Computed values

r2SCAN on r2SCAN+rVV10 geometries predicts that a C atom (in C3NiO3; bonded to O and Ni, and to Ni of the surface) of reacted Ni(CO)4 (split into C3NiO3 (on Ni and Si) and CO (on Ni)) on clean (010) face of orthorhombic NiSi (Pnma, shortest axis b) (surface concentration Γ = 0.89 nm⁻²) (remark: the thin slab distorts; the surface is metastable, as it has a lower form; other products may be lower) has a ground-state partial charge on C from Bader analysis of 0.89 e, a final-state partial charge on C from Bader analysis, including the charge of the core hole of 0.21 e and a number of electrons gained by the adsorbate on core-hole formation from Bader analysis, which overestimates the charge transfer of 1.06.